Simulation summary

At the WC level, InCo₂Ti (space group #225) shows a N(E) within ~0.2 eV of E_F of 0.450 states/eV per atom, an average electron speed at the Fermi level of 3.398 10⁵ m/s, a near-E_F spin polarization of 73.83 % and a highest spin magnetic moment among all atomic sites of 0.663 μB.
According to r2SCAN meta-GGA, Tl2SnPbS3 (space group Cm) has a formation energy per atom of -0.52 eV per atom.
At the HSE06 hybrid DFT level, ordered Sn₀.₄Si₀.₆ (space group #8) shows an atomic volume of 25.2 Å3/atom.
According to r2SCAN meta-GGA, Sr2CaTe3 (space group P-3m1) has a bulk elastic modulus of 37 GPa.
At the rVV10 level, TaWRu4Ir2 (space group C2/m) shows an atomic volume of 15.1 Å3/atom.
At the PET-OMat-S+D3(BJ) (machine-learned potential) level, AgBS₂ (space group #122) ((001) biaxial strain, ε = -2%) shows a strain energy per atom of 4.780 meV per atom and an average in-plane normal stress (+ tensile, − compressive) of -2.533 GPa.
According to r2SCAN meta-GGA, In3Ga2Al2As7 (space group R3m) has a formation energy per atom of -0.45 eV per atom.
At the WC level, CdAu₂I₄ (space group #121) shows an electron effective mass m* of 0.15 m_e.